{"compound": "rutile SnO2", "space_group": "P42/mnm", "system": "Sc on Sn's site, charge +1, spin 1, about C2v symmetry, nucleus: Sn with 6 O at 2.01 to 2.18 Å, 2.18 Å from the atom with the most spin, mean of 2 alike", "method": "PBEsol on HSE06 geometries", "remark": "not a gapped ground state in this method; the isotropic part lacks core polarization", "isotropic ¹¹⁹Sn hyperfine coupling constant A_iso [MHz]": 80.5, "anisotropic ¹¹⁹Sn hyperfine coupling constant b (A∥ = a + 2b) [MHz]": 2.05}